Calculated properties

With r2SCAN+rVV10, we obtain for Pnma NiSi(010) ∥ bilayer graphene coincidence interface with As on an Si site (substituting on the most open Si site, one solute atom per 1.13 nm², matched at 4:21 surface cells, rotated by 12.6°, graphene strained by 2.4% and 1%) (remark: not checked against measurements; an idealized interface, with no sites tried inside the graphene) an energy of the segregated solute minus that of the solute on a substitutional site in bulk NiSi of -1.29 eV.